Computed values

r2SCAN run on CaMgSi2P4 [I-4] finished: effective longitudinal optical phonon frequency = 36 meV
r2SCAN run on ordered BeGe0.5Si0.5P2 [I-4, No. 82] finished: effective longitudinal optical phonon frequency = 56 meV